First-principles data

| formula | space group | case | theory | remark | result |
|---|---|---|---|---|---|
| solid NiCl2 | R-3m | etch reaction NiCl2(s) + Hhfac(g) → NiCl(hfac)(g) + HCl(g) | rev-vdW-DF2//r²SCAN+rVV10 | only r2SCAN+rVV10 has a lab check's verdict | overall reaction energy per atom removed 1.92 eV |
| reaction Ti(C6H6)* → Ti* + C6H6* on Si-terminated C49-TiSi2(021) (axes a < c < b) | - | - | r²SCAN+rVV10//rev-vdW-DF2 | the same calculation in rev-vdW-DF2 missed its lab check; only an estimate, as no saddle converged | activation barrier from the adsorbed reactant 2.30 eV |
| monoclinic HfO2 | P21/c | Fe on Hf's site, charge -1, spin 5/2, about C1 symmetry, nucleus: Fe with 6 O at 1.96 to 2.30 Å, part of the defect and with the most spin | r²SCAN on HSE06 geometries | transition-metal guests' couplings missed their lab check; the orbital term is left out, and may be large | isotropic ⁵⁷Fe hyperfine coupling a -17.0 MHz; axial ⁵⁷Fe hyperfine coupling b (A∥ = a + 2b) 0.08 MHz |
| amorphous oxide with a metal composition of In:Ga:Zn = 1:1:2 | - | O atom (neighbours Ga at 1.89 Å (which has 4 O), Zn at 1.98 Å (4 O), In at 2.03 Å (4 O)), quenched, defect-free, sample ID 4 | r²SCAN ΔSCF | not checked against measurements; a learned potential made the glass | core-level O 1s binding-energy shift (relative to its element's mean in the defect-free film) 0.26 eV |
| gallium zinc oxide (amorphous, 1 Ga per 1 Zn) | - | O atom (bonded to 2 Ga and 1 Zn; 3.59 Å from the defect) at interstitial H (charge +1; as a hydroxyl; nearest metals Ga at 2.3 Å, Zn at 2.3 Å, Ga at 2.4 Å, Ga at 2.6 Å and Zn at 2.8 Å) | LAK on r²SCAN geometries | such values missed their lab check; a learned potential made the glass | quadrupole coupling C_Q of ¹⁷O 5.46 MHz |
| reaction IrH(PF3)4(g) + 5 AlH3(N(CH3)3)(g) → IrAl(s) + 4 AlF3(g) + 5 N(CH3)3(g) + 2 H2(g) + 4 PH3(g) | - | - | r²SCAN+rVV10//rev-vdW-DF2 | this method missed its lab check, putting depositions too far uphill | electronic reaction energy -8.41 eV; reaction free energy with each gas at 1 bar (200 °C) -15.11 eV; reaction free energy with each gas at 1 bar (300 °C) -16.43 eV; reaction free energy with each gas at 1 bar (400 °C) -17.73 eV |
| the gas-phase ligand exchange Ni(CH2CHCH2)Cp + BH3 → NiHCp + BH2CH2CHCH2 | - | - | PBE0-D3(BJ)//ωB97X-D3(BJ) | not checked against measurements | reaction enthalpy at 298 K 67.4 kJ/mol |
| isolated neutral Se–W diatomic system | - | lowest state found, referenced to the free atoms | scalar-relativistic MP2 | not checked against measurements; lacks spin-orbit coupling, which matters here; less sure, as one determinant describes the pair poorly | interaction energy (2 Å apart) -3.364 eV; interaction energy (2.2 Å apart) -3.691 eV |
| amorphous In-Ga-Zn oxide (In:Ga:Zn = 1:2:1) | - | O atom (bonded to 2 In, 1 Ga and 1 Zn; 3.92 Å from the defect) at interstitial H (charge +1; as a hydroxyl; nearest metals Ga at 2.5 Å, Ga at 2.5 Å, In at 2.6 Å, Ga at 2.9 Å and Ga at 3.3 Å) | LAK on r²SCAN geometries | such values missed their lab check; a learned potential made the glass | quadrupole coupling C_Q of ¹⁷O 1.78 MHz |
| diffusion of the interstitial N in bulk θ-CuAl2 | - | - | DFT-r2SCAN | not checked against measurements | migration barrier 1.77 eV |
| the gas-phase ligand exchange WO2Cl2 + SiH3N(CH3)2 → WO2(N(CH3)2)Cl + SiH3Cl | - | - | PBE0-D3(BJ)//ωB97X-D3(BJ) | not checked against measurements | reaction enthalpy at 298 K -34.0 kJ/mol |
| magnesium-doped Hf0.5Zr0.5O2 in the polar Pca2_1 phase, Mg on 3.12% of cation sites with compensating V_O on 1.56% of O sites | - | (001) layer strained biaxially by 0%, random alloy modelled by a single Zr16Hf15MgO63 SQS, no domain walls, long axis as 1 and polarization direction as 3, fluorite taken as the nonpolar reference | DFT (LDA) | not checked against measurements | elastic constant C11 395 GPa; elastic constant C22 394 GPa; elastic constant C33 388 GPa; elastic constant C23 135 GPa; elastic constant C13 129 GPa; elastic constant C12 162 GPa |